First-principles data

Formula & System & Functional & Remark & Result \\
\hline
SiO2 on (11-20)-oriented SiC (4H polytype) & Si atom (bonded to 2 O at 1.62 to 1.63 Å and 2 C at 1.79 to 1.89 Å; 2.4 Å from the defect's centre; 0.1 Å into the amorphous SiO2 from the interface) at N on C's site with added H (charge 0; 2.1 Å into the 4H-SiC from the interface) in a stack & PBEsol ΔSCF on HSE06 geometries & atoms' shifts narrowly missed their lab check; one small model of the interface; the frozen core made Si's shifts 12% too large in test molecules; includes this model's interface dipole & core-level Si 2p binding-energy shift (relative to the mean line inside the 4H-SiC without the defect) 0.59 eV; initial-state part of the Si 2p shift (relative to the mean line inside the 4H-SiC without the defect) -0.04 eV; final-state (screening) part of the Si 2p shift (relative to the mean line inside the 4H-SiC without the defect) 0.63 eV \\
HfO2/SiO2 (IL)/Si(001) & Si atom (bonded to 3 O at 1.66 to 1.67 Å and 1 Hf at 3.08 Å; 1.4 Å from the defect's centre; 2.6 Å into the amorphous SiO2 from the Si/SiO2 interface at the channel's lower face) at an O vacancy (charge 0; 2.6 Å into the amorphous SiO2 from the SiO2/HfO2 interface nearest the channel's lower face) in a stack & PBEsol ΔSCF on HSE06 geometries & atoms' shifts narrowly missed their lab check; one small model of the interface; the frozen core made Si's shifts 12% too large in test molecules; includes this model's interface dipole & core-level Si 2p binding-energy shift (relative to the mean line inside the Si without the defect) 1.27 eV; initial-state part of the Si 2p shift (relative to the mean line inside the Si without the defect) 0.10 eV; final-state (screening) part of the Si 2p shift (relative to the mean line inside the Si without the defect) 1.17 eV \\
SiO2/Si(001) stack under +1.5% biaxial strain (tensile) & Si atom (bonded to 2 O at 1.63 to 1.66 Å and 2 Si at 2.37 to 2.43 Å; 3.8 Å from the defect's centre; 2.1 Å into the Si from the interface) at a Si vacancy (charge 0; 2.1 Å into the Si from the interface) in a stack & HSE06 ΔSCF & atoms' shifts narrowly missed their lab check; one small model of the interface; atoms move off their sites; the frozen core made Si's shifts 12% too large in test molecules & core-level Si 2p binding-energy shift (relative to the same atom without the defect) 0.91 eV \\